{"formula": "Ru(acac)3 on Ru(0001) with 13.2 preadsorbed Al atoms per nm²", "case": "1.59 nm² cell, acac: acetylacetonate", "xc": "optB88-vdW//rev-vdW-DF2", "remark": "the same calculation in rev-vdW-DF2 missed its lab check on clean surfaces; the search may have missed a lower arrangement of the layer", "adsorption energy ΔE_ads (exothermic negative) [eV]": -0.82}